Compound, Symmetry, Case, Theory, Remark, Result
amorphous indium gallium zinc oxide with an atomic ratio of In:Ga:Zn = 2:3:1, -, "In atom (neighbours O at 2.03, 2.07, 2.09, 2.16 and 2.49 Å; nearest metal Zn at 3.09 Å; 4.51 Å from the defect) at an O vacancy holding one H (charge 0; as H on metal; the missing O was bonded to 2 In and 2 Ga; nearest metals Ga at 2.0 Å, In at 2.1 Å, Ga at 2.2 Å, In at 2.2 Å and Zn at 3.4 Å)", r²SCAN, not checked against measurements; a learned potential made the glass; it may ionize in a larger cell; this method's Ga and In couplings were 30 to 70% too small in two measured radicals; the isotropic part lacks core polarization; this form is never the stable one in HSE06, ¹¹⁵In isotropic hyperfine coupling constant 299 MHz; smallest-magnitude eigenvalue of the In-115 hyperfine matrix 295 MHz; ¹¹⁵In hyperfine interaction along the principal axis of second-strongest coupling 296 MHz; A_max(¹¹⁵In) (hyperfine principal value of largest magnitude) 307 MHz
BN, F-43m, "Zn on B's site, charge 0, spin 1/2, about C3v symmetry, nucleus: B with 4 N at 1.53 to 1.57 Å, 1.53 Å from the atom with the most spin, mean of 3 alike", HSE, -, ¹¹B nuclear quadrupole coupling eQV_zz/h 0.33 MHz; EFG asymmetry (V_xx − V_yy)/V_zz 0.44; local spin population from Voronoi analysis -0.005 electrons; s-orbital spin population in the atom's PAW sphere -0.003 electrons; p-orbital spin population in the atom's PAW sphere -0.008 electrons
gaseous RuH2F2, -, name: difluorodihydridoruthenium, binary-encounter-Bethe (BEB) theory on G0W0 levels//ωB97X-D3(BJ), not checked against measurements, "electron-impact ionization rate constant (Maxwellian EEDF, T_e = 2 eV) 9.4e-17 m³/s; electron-impact ionization rate constant (Maxwellian EEDF, T_e = 3 eV) 1e-15 m³/s; electron-impact ionization rate constant (Maxwellian EEDF, T_e = 5 eV) 8.1e-15 m³/s; electron-impact ionization rate constant (Maxwellian EEDF, T_e = 10 eV) 4.9e-14 m³/s"
OH-covered a-Ta2O5 with 4.7 OH nm⁻², -, "reaction O-Zr(C5H5)(NMe2)2* + H2O → O-Zr(C5H5)(NMe2)(OH)* + HNMe2 (co-reactant's ligand exchange; following O-H* + ZrCp(NMe2)3 → O-Zr(C5H5)(NMe2)2* + HNMe2; the grafted Zr is bonded to one O of the surface; one surface proton has also moved), 1.27 nm² surface cell", r2SCAN+rVV10, this method missed its lab check on barriers; a barrierless path may exist; a lower path may exist; one patch of a glass that a learned potential made; the starting surface has a lower form, activation energy referenced to an intermediate 0.57 eV; TS energy vs. separated reactants -0.65 eV